Calculated properties

Crystal; System; Method; Remark; Result
Si4O5N2 glass; reaction Si-O + HBr → Si-Br + H-O of one molecule with one Si-O bond, at one 1.66 Å bond picked as typical, with the attacked Si bonded to 3 O and 1 N, and the leaving O to 2 Si at an angle of 93° to the bond, at the transition state; r2SCAN+rVV10; "a learned potential made the glass; the attacked bond doesn't fully break"; "imaginary frequency (rest of the glass fixed) 824 cm^-1; Si–O distance (attacked atom to leaving atom) 1.76 angstrom; separation between the Si under attack and the incoming molecule's Br 2.93 angstrom; distance between the Br of the molecule and the transferred H 1.80 angstrom; interatomic distance between the departing O and the migrating H 1.22 angstrom"
amorphous GeSe2; reaction Se-Se + H2S → Se-SH + H-Se of one molecule with one Se-Se bond, at one 2.36 Å bond picked as typical, with the attacked Se bonded to 1 Se and 1 Ge, and the leaving Se to 1 Ge and 1 Se at an angle of 98° to the bond, at the transition state; r2SCAN+rVV10; "a learned potential made the glass; other bonds change too; the highest of 2 saddles"; "imaginary frequency (rest of the glass fixed) 25 cm^-1; Se(attacked)–Se(leaving) distance 3.06 angstrom; separation between the Se under attack and the incoming molecule's S 2.18 angstrom; distance between the S of the molecule and the transferred H 3.32 angstrom; interatomic distance between the departing Se and the migrating H 1.48 angstrom"
low-k organosilicate glass (SiCOH) with a 1:3 CH3:Si ratio (Si30C10O55H30 supercell); reaction Si-CH3 + H2S → Si-SH + CH4 of one molecule with one Si-CH3 bond, at one 1.84 Å bond picked for a low product, with the attacked Si bonded to 3 O and 1 C, and the leaving C to 3 H and 1 Si at angles of 110°, 111° and 112° to the bond, at the transition state; r2SCAN+rVV10; the glass is a bond-switching model; "imaginary frequency (rest of the glass fixed) 628 cm^-1; Si–C distance (attacked atom to leaving atom) 2.12 angstrom; separation between the Si under attack and the incoming molecule's S 2.53 angstrom; distance between the S of the molecule and the transferred H 1.82 angstrom; interatomic distance between the departing C and the migrating H 1.27 angstrom"
a-SiOₓ (x = 1.5, Si44O66 model); reaction Si-O + HCl → Si-Cl + H-O of one molecule with one Si-O bond, at one 1.63 Å bond picked for a low product, with the attacked Si bonded to 4 O, and the leaving O to 2 Si at an angle of 153° to the bond, at the transition state; r2SCAN+rVV10; the glass is a bond-switching model; "imaginary frequency (rest of the glass fixed) 159 cm^-1; Si–O distance (attacked atom to leaving atom) 1.88 angstrom; separation between the Si under attack and the incoming molecule's Cl 2.64 angstrom; distance between the Cl of the molecule and the transferred H 1.84 angstrom; interatomic distance between the departing O and the migrating H 1.03 angstrom"
La2Si2O7 glass; reaction Si-O + H2 → Si-H + H-O of one molecule with one Si-O bond, at one 1.61 Å bond picked as typical, with the attacked Si bonded to 4 O, and the leaving O to 1 Si and 2 La at angles of 95° and 139° to the bond, at the transition state; r2SCAN+rVV10; "a learned potential made the glass; other bonds change too; the attacked bond doesn't fully break"; "imaginary frequency (rest of the glass fixed) 267 cm^-1; Si–O distance (attacked atom to leaving atom) 1.69 angstrom; distance of the molecule's attacking hydrogen atom from the attacked silicon atom 1.99 angstrom; distance of the transferred hydrogen from the incoming molecule's attacking hydrogen 1.46 angstrom; interatomic distance between the departing O and the migrating H 1.02 angstrom"
GeS2 glass; reaction Ge-S + HCl → Ge-Cl + H-S of one molecule with one Ge-S bond, at one 2.27 Å bond picked as typical, with the attacked Ge bonded to 4 S, and the leaving S to 2 Ge at an angle of 82° to the bond, at the transition state; r2SCAN+rVV10; "a learned potential made the glass; a higher saddle may lie on the way"; "imaginary frequency (rest of the glass fixed) 100 cm^-1; Ge–S distance (attacked atom to leaving atom) 2.45 angstrom; separation between the Ge under attack and the incoming molecule's Cl 2.56 angstrom; distance between the Cl of the molecule and the transferred H 2.18 angstrom; interatomic distance between the departing S and the migrating H 1.37 angstrom"
amorphous Zr2Al2O7; reaction Zr-O + NH3 → Zr-NH2 + H-O of one molecule with one Zr-O bond, at one 2.02 Å bond picked as typical, with the attacked Zr bonded to 7 O, and the leaving O to 1 Al and 2 Zr at angles of 106° and 121° to the bond, at the transition state; r2SCAN+rVV10; "a learned potential made the glass; other bonds change too; the attacked bond doesn't fully break"; "imaginary frequency (rest of the glass fixed) 1067 cm^-1; Zr–O distance (attacked atom to leaving atom) 2.15 angstrom; separation between the Zr under attack and the incoming molecule's N 2.78 angstrom; distance between the N of the molecule and the transferred H 1.32 angstrom; interatomic distance between the departing O and the migrating H 1.19 angstrom"
amorphous Na2Si2O5; reaction Na-O + NH3 → Na-NH2 + H-O of one molecule with one Na-O bond, at one 2.28 Å bond picked as typical, with the attacked Na bonded to 5 O, and the leaving O to 1 Si and 3 Na at angles of 86°, 99° and 134° to the bond, at the transition state; r2SCAN+rVV10; "a learned potential made the glass; other bonds change too"; "imaginary frequency (rest of the glass fixed) 205 cm^-1; Na–O distance (attacked atom to leaving atom) 3.01 angstrom; separation between the Na under attack and the incoming molecule's N 2.54 angstrom; distance between the N of the molecule and the transferred H 2.35 angstrom; interatomic distance between the departing O and the migrating H 0.98 angstrom"
ZrO2 glass; reaction Zr-O + H2S → Zr-SH + H-O of one molecule with one Zr-O bond, at one 2.01 Å bond picked for a low transition state, with the attacked Zr bonded to 6 O, and the leaving O to 3 Zr at angles of 99° and 151° to the bond, at the transition state; r2SCAN+rVV10; "a learned potential made the glass; other bonds change too; the highest of 2 saddles; the attacked bond doesn't fully break; a higher saddle may lie on the way"; "imaginary frequency (rest of the glass fixed) 179 cm^-1; Zr–O distance (attacked atom to leaving atom) 2.06 angstrom; separation between the Zr under attack and the incoming molecule's S 3.32 angstrom; distance between the S of the molecule and the transferred H 1.38 angstrom; interatomic distance between the departing O and the migrating H 3.03 angstrom"
ZrSiO4 glass; reaction Si-O + H2 → Si-H + H-O of one molecule with one Si-O bond, at one 1.67 Å bond picked for a low product, with the attacked Si bonded to 4 O, and the leaving O to 1 Si and 2 Zr at angles of 98° and 105° to the bond, at the transition state; r2SCAN+rVV10; a learned potential made the glass; "imaginary frequency (rest of the glass fixed) 517 cm^-1; Si–O distance (attacked atom to leaving atom) 2.37 angstrom; distance of the molecule's attacking hydrogen atom from the attacked silicon atom 1.76 angstrom; distance of the transferred hydrogen from the incoming molecule's attacking hydrogen 0.84 angstrom; interatomic distance between the departing O and the migrating H 1.56 angstrom"
MgSiO3 glass; reaction Si-O + H2 → Si-H + H-O of one molecule with one Si-O bond, at one 1.62 Å bond picked for a low product, with the attacked Si bonded to 4 O, and the leaving O to 1 Si and 2 Mg at angles of 91° and 170° to the bond, at the transition state; r2SCAN+rVV10; "a learned potential made the glass; other bonds change too"; "imaginary frequency (rest of the glass fixed) 1035 cm^-1; Si–O distance (attacked atom to leaving atom) 1.92 angstrom; distance of the molecule's attacking hydrogen atom from the attacked silicon atom 1.70 angstrom; distance of the transferred hydrogen from the incoming molecule's attacking hydrogen 1.07 angstrom; interatomic distance between the departing O and the migrating H 1.16 angstrom"
Ga2O3 glass; reaction Ga-O + HF → Ga-F + H-O of one molecule with one Ga-O bond, at one 1.84 Å bond picked as typical, with the attacked Ga bonded to 5 O, and the leaving O to 3 Ga at angles of 99° and 129° to the bond, at the transition state; r2SCAN+rVV10; "a learned potential made the glass; other bonds change too; the attacked bond doesn't fully break"; "imaginary frequency (rest of the glass fixed) 114 cm^-1; Ga–O distance (attacked atom to leaving atom) 1.99 angstrom; separation between the Ga under attack and the incoming molecule's F 2.19 angstrom; distance between the F of the molecule and the transferred H 1.38 angstrom; interatomic distance between the departing O and the migrating H 1.07 angstrom"
a-C:H network whose H atomic fraction is 36% (represented by C96H54); reaction C=C + HBr → C(Br)-CH of one molecule with one C=C bond, at one 1.34 Å bond picked as typical, with the attacked C bonded to 1 H and 2 C, and the double bond's other C to 3 C at angles of 114° and 123° to the bond, at the transition state; r2SCAN+rVV10; "the glass is a bond-switching model; the highest of 2 saddles"; "imaginary frequency (rest of the glass fixed) 51 cm^-1; distance from the attacked C to the double bond's other C 1.48 Å; separation between the C under attack and the incoming molecule's Br 2.47 angstrom; distance between the Br of the molecule and the transferred H 2.23 angstrom; distance from the double bond's other C to the transferred H 1.08 Å"